Crystal & Case & Theory & Remark & Result \\
\hline
V_O in TaN(001)/a-HfO$_2$/TaN(001) with 4.8 additional O/nm² & 2.0 Å from the outermost atomic plane of the electrode at interface 2, coordinated by 2 Hf and 1 Ta, 8.0×10¹³ cm⁻² & DFT-r2SCAN & one site in one model; the defect moves or rebonds away from this site & change in the electrode's Bader electron count caused by the defect 1.18; shortest distance d(Hf–Ta) across the vacancy site 3.18 Å \\
interstitial hydrogen in a stack of amorphous Al$_2$O$_3$ sandwiched between W(110) electrodes & interface #1, 1.1 Å from the electrode's outermost atomic layer, 8.8×10¹³/cm² & DFT-PBEsol & one site in one model & change in the electrode's Bader electron count caused by the defect -0.32; Bader charge on H -0.43 e \\
Al-for-Hf substitution in a monoclinic HfO$_2$(010) stack with TiN(001) electrodes on both sides and 3.7 extra O per nm² & 6-fold O-coordinated site in m-HfO$_2$, 3.3 Å from the electrode's outermost plane at interface 1, 9.4×10¹³ cm⁻² & DFT-HSE06 & one site in one model & change in the electrode's Bader electron count caused by the defect -0.40; Bader charge on Al 2.58 e \\
Y_Si substitution in the Ru(0001)/amorphous SiO$_2$/Ru(0001) sandwich containing 1.1 extra O per nm² & 2.6 Å from the electrode surface plane at interface 1, coordinated by 4 O, 10.5×10¹³ cm⁻² & DFT-r2SCAN & one site in one model & change in the electrode's Bader electron count caused by the defect -0.26; d(Y–O), shortest bond of the Y atom 2.04 Å; Bader charge on Y 2.19 e \\
interstitial F in a stack of orthorhombic Hf0.5Zr0.5O2 between TiN(111) electrodes & interface #1, 1.1 Å from the electrode's outermost atomic layer, 6.3×10¹³/cm² & DFT-PBEsol & one site in one model & change in the electrode's Bader electron count caused by the defect -0.47; Bader charge on F -0.81 e \\
interstitial O in a stack of amorphous SiO2 between Mo(110) electrodes with 1.8 more O per nm² & 1.4 Å from the electrode's outer plane at interface 2, 8.9×10¹³ per cm² & DFT-HSE06 & one site in one model & change in the electrode's Bader electron count caused by the defect 0.19; Bader charge on O -1.52 e \\
Cl on O's site in a stack of amorphous SiO2 between W(110) electrodes with 1.8 more O per nm² & 2.2 Å from the electrode's outer plane at interface 1, at a site bonded to 1 Si + 2 W, 8.8×10¹³ per cm² & DFT-r2SCAN & one site in one model; the defect moves or rebonds away from this site & change in the electrode's Bader electron count caused by the defect -0.17; d(Cl–W), shortest bond of the Cl atom 2.45 Å; Bader charge on Cl -0.61 e \\
O vacancy in a stack of monoclinic ZrO$_2$(010) sandwiched between TiN(001) electrodes & 2.0 Å from the outermost atomic plane of the electrode at interface 2, coordinated by 1 Ti and 2 Zr, 9.2×10¹³ cm⁻² & DFT-r2SCAN & one site in one model & change in the electrode's Bader electron count caused by the defect 0.53; shortest distance d(Ti–Zr) across the vacancy site 3.17 Å \\